Calculated properties

According to WC, Ta₂VTiSi₄ (Pmm2) (+2.25% shear strain between [010] and [001]) has a density of states within about 0.2 eV of the Fermi level of 0.473 states/eV per atom.

At the GLLB-SC level, a 2D form of ordered MoS₁.₅Se₀.₅ (+0.5% biaxial strain in its plane) shows a mean electron effective mass of 0.47 m_e.